Simulation summary

According to PBEsol on r2SCAN geometries, an interstitial Zn atom in OSG (SiCOH) with two methyl groups per three Si atoms (charge 0, mean over cells' lowest sites) (remark: not checked against measurements; the glass is a bond-switching model) has a formation energy in the Zn-rich limit (bulk Zn reference) of 1.55 eV and a solution energy relative to an isolated Zn atom of -0.04 eV. At the ωB97M-V//ωB97X-D3(BJ) level, the gas-phase ion-pair formation e⁻ + AuMe(PF3) → AuMe⁺ + PF3⁻ + e⁻ (remark: not checked against measurements) shows a thermochemical threshold E$_{th}$(0 K) of 11.00 eV. At the r2SCAN level, a Zn atom (bonded to 4 O; 3.78 Å from the defect) at interstitial H (charge -1; as H on metal; nearest metals Zn at 1.7 Å, Zn at 1.7 Å, Zn at 2.6 Å, Zn at 2.6 Å and Zn at 2.7 Å) in amorphous In-Zn oxide (In:Zn = 1:3) (remark: such values missed their lab check; a learned potential made the glass; usually not the lowest form at this charge) shows a QCC C_Q for Zn-67 of 15.6 MHz and an EFG asymmetry parameter η of 0.68. At the PBEsol level, a free-standing 0.74 nm thick (11-20) film of Co (space group P63/mmc) (6 atomic layers, 300 K, current along [0001]) (remark: not checked against measurements) shows a ballistic conductance per unit width of 9.41 G₀/nm, a specific ballistic conductance G$_{b}$/A of 0.991 ×10¹⁵ S/m², an area-normalized ballistic conductance relative to bulk of 0.714, an electrical conductivity normalized to the bulk value for the same constant relaxation time of 0.785 and a percentage of ballistic conductance carried by majority-spin electrons of 47 %. At the transition-state theory on r2SCAN+rVV10 level, MoO2Cl2 adsorbed on a full inhibitor layer of butanal (bound by butanal → C4H7O* + ½ H2; 5.9 per nm²), less one molecule per cell, on clean Mo(110) (1.54 nm² cell) (remark: not checked against measurements; the adsorbed precursor is ionized, so this holds only at about one per cell; with estimated vibrations) shows an E$_{a}$(molecular desorption, 400 °C) in the Arrhenius rate law of 0.67 eV, a log10 of the attempt frequency for molecular desorption in s⁻¹ at 400 °C of 16.4, a base-10 logarithm of the rate constant for desorption of the intact molecule in s⁻¹ at 250 °C of 9.9, a base-10 logarithm of the rate constant for desorption of the intact molecule in s⁻¹ at 400 °C of 11.4 and a base-10 logarithm of the rate constant for desorption of the intact molecule in s⁻¹ at 550 °C of 12.3. According to r2SCAN+rVV10, a free-standing (101) film of 8 cation layers cut from polar orthorhombic (Pca21) ZrO2 (polar axis c, with 3 H2O taken up on each face and 1 × (H⁺ taken off on the positive face and H⁺ added on the negative face) per 37 Å² cell) (remark: not checked against measurements) has an average metal–oxygen bond distance for O bonded to 2 cations at the positively poled surface of 2.01 Å, a mean Bader charge of 2-coordinate oxygen at the positively polarised face of -1.28 e, an average metal–oxygen bond distance for O bonded to 3 cations at the positively poled surface of 2.12 Å, a mean Bader charge of 3-coordinate oxygen at the positively polarised face of -1.33 e, a ⟨d(M–OH)⟩ for OH bound to 1 cation on the P+ face of 2.11 Å and an average Bader charge of OH coordinated to 1 cation on the positively polarized surface of -0.71 e. At the rev-vdW-DF2 level, the reaction PF* → F* + P* on Mo/N-terminated β-Mo2N(001) (remark: the saddle is mainly another motion than the bond's breaking) shows a d$_{TS}$(F-P), breaking bond of 1.75 Å, a ν‡ (magnitude of the imaginary frequency, fixed slab) of 128 cm^-1, a net Bader charge of the adsorbate at the transition state of -0.80 e and a ZPE difference between transition state and initial state of -0.02 eV. At the LDA level, the anatase polymorph of TiO$_{2}$ ((001) film strained 50% of the way to the lattice of LaNiO3, space group I41/amd) (remark: not checked against measurements) shows a strain energy with respect to the stress-free structure of 0.3 meV per formula unit, a mean of the two in-plane principal stresses (tension taken as positive) of 0.7 GPa and an applied biaxial strain (positive for tension) of 0.22 %. According to LAK on r2SCAN geometries, an H atom (neighbours Ga at 1.64 Å (which has 3 O), Zn at 1.68 Å (3 O); nearest O at 2.62 and 2.64 Å) at an O vacancy holding two H (charge +2; as one H on metal and a hydroxyl; the missing O was bonded to 1 In, 1 Ga and 1 Zn; nearest metals Zn at 1.7 Å, Ga at 2.0 Å, In at 2.8 Å, Zn at 3.3 Å and Zn at 3.3 Å) in amorphous In-Ga-Zn oxide (In:Ga:Zn = 5:1:6) (remark: such values missed their lab check, which had only other elements; a learned potential made the glass) has a ²H quadrupole coupling constant C_Q of 0.088 MHz and an EFG asymmetry parameter η of 0.24. According to r2SCAN+rVV10, SiH2(NMe2)2 adsorbed on hydroxylated anatase TiO2(001), with 4.7 terminal OH per nm² (coverage 0.78 per nm², intact) (remark: the real surface's reconstruction is left out) has a shortest N_ads–Ti_surf bond distance of 2.15 Å, a shortest Si_ads–O_surf bond distance of 1.72 Å, a maximum change in Si–N bond length upon adsorption of 0.199 Å, a maximum change in C–N bond length upon adsorption of 0.029 Å and a maximum change in Si–H bond length upon adsorption of -0.012 Å. At the optB88-vdW//rev-vdW-DF2 level, the reaction cyclo[C(CH3)(O)CHCHCHCH]* → (MeCp)* + O* on Rh(111) (remark: not checked against measurements) shows a reaction energy at infinite separation of the adsorbed species of -0.92 eV. At the r2SCAN level, an In atom (bonded to 4 O and 1 H; to 5 O without the defect; 2.23 Å from the defect) at an O vacancy holding two H (charge +2; as one H on metal and a hydroxyl; the missing O was bonded to 2 In, 1 Ga and 1 Zn; nearest metals In at 2.1 Å, Zn at 2.2 Å, In at 2.2 Å, Ga at 2.4 Å and Ga at 3.7 Å) in a-InGaZnO (In:Ga:Zn = 10:1:1) (remark: such values missed their lab check, which had only other elements; a learned potential made the glass) shows an indium-115 quadrupolar coupling C_Q of 270 MHz and an EFG asymmetry parameter η of 0.26.